Cu2MgSiS4 [I-42m] by r2SCAN+rVV10 → density 3.47 g/cc, ΔE vs. competing phases 9 meV/atom, cohesive energy (E_coh) 4.25 eV/atom; vs experiment: Cu2MgSiS4 (phase not stated): density = 3.392 g/cm³ (X-ray density, orthorhombic)
full-Heusler Fe2NbGa [Fm-3m] by r2SCAN → density 8.42 g/cc, ΔE vs. competing phases 91 meV/atom, cohesive energy (E_coh) 4.79 eV/atom, electronic DOS g(E_F) 0.39 per eV per atom
Ba2CuAlF9 [P21] by r2SCAN+U → density 4.90 g/cc, ΔE vs. competing phases 16 meV/atom
CaBe2N2 [P-3m1] by r2SCAN → density 3.14 g/cc, ΔE vs. competing phases 93 meV/atom, cohesive energy (E_coh) 5.03 eV/atom
Ni6InAs [P4/mmm] by r2SCAN → density 9.49 g/cc, ΔE vs. competing phases 46 meV/atom, cohesive energy (E_coh) 4.25 eV/atom, electronic DOS g(E_F) 0.58 per eV per atom
Zr6ZnIn5 [Cmmm] by r2SCAN → density 7.69 g/cc, ΔE vs. competing phases 18 meV/atom, cohesive energy (E_coh) 4.37 eV/atom, electronic DOS g(E_F) 0.66 per eV per atom
AcHgBi2 [P4/nmm] by r2SCAN+rVV10 → density 11.34 g/cc, ΔE vs. competing phases 12 meV/atom, cohesive energy (E_coh) 3.05 eV/atom, electronic DOS g(E_F) 0.55 per eV per atom
NaCa2Cl5 [Cmcm] by r2SCAN+rVV10 → density 1.97 g/cc, ΔE vs. competing phases 51 meV/atom, cohesive energy (E_coh) 4.11 eV/atom
vanadium [C2/m], NM calculation by r2SCAN → density 2.19 g/cc, cohesive energy (E_coh) 3.69 eV/atom, electronic DOS g(E_F) 1.157 per eV per atom; vs experiment: V (bcc, Im-3m): density = 6.1 g/cm³, cohesive energy = 123 kcal/mol (heat of sublimation)
NdCo2B2 [I4/mmm] by r2SCAN → density 7.45 g/cc, ΔE vs. competing phases -60 meV/atom, electronic DOS g(E_F) 0.36 per eV per atom
claudetite (arsenic trioxide) [P21/c] by r2SCAN+rVV10 → density 4.29 g/cc, ΔE vs. competing phases -127 meV/atom, cohesive energy (E_coh) 4.23 eV/atom; vs experiment: density = 4020 kg/m³ (monoclinic (claudetite II)), cohesive energy = 4.1007 eV per atom (claudetite, 0 K)
CaZnOS [P63mc] by r2SCAN → density 3.70 g/cc, ΔE vs. competing phases 8 meV/atom, cohesive energy (E_coh) 4.42 eV/atom; vs experiment: density = 3.66 g/cm³ (hexagonal, calculated from lattice parameters)